bare Mo(110), surface Mo atom (bonded to 10 Mo, and to 2 F and W of the adsorbate; 0.1 Å below the adsorbate-free surface's top heavy atom) beside intact adsorbed WF6, coverage 0.89 per nm² by r2SCAN on r2SCAN+rVV10 geometries (remark: partly dissociated, with a bond stretched by over 18%; at best metastable, as a reacted form is lower) -> ground-state Bader charge of Mo 0.26 e, Mo Bader charge (core-hole state, incl. hole charge) -0.19 e